Calculations on a surface Co atom (bonded to 9 Co, and to 2 C and O of the adsorbate; 0.1 Å above the adsorbate-free surface's top heavy atom) beside intact adsorbed acetylacetone (enol) on bare (0001)-oriented cobalt surface (adsorbed at an areal density of 1.19/nm²) with r²SCAN ΔSCF on r²SCAN+rVV10 geometries (remark: its lab check passed, but had no case like this; about the mean of a spin-split line) yield a Co 2p3/2 core-level shift with respect to the substrate line of -0.06 eV, an initial-state component of the Co 2p3/2 binding energy shift with respect to the substrate line of -0.06 eV and a final-state contribution to the Co 2p3/2 core-level shift relative to the substrate peak of 0.00 eV.
With PBEsol ΔSCF on r²SCAN+rVV10 geometries, we obtain for a surface Co atom (bonded to 7 Si, and to C of the adsorbate; 0.4 Å below the adsorbate-free surface's top heavy atom) beside intact adsorbed CF2 on pristine CoSi2(111) terminated by a complete Si–Co–Si triple layer (adsorbed at an areal density of 0.91/nm²) (remark: its lab check passed, but had no case like this; at best metastable, as a reacted form is lower) a Co 2p3/2 core-level shift with respect to the substrate line of -0.03 eV.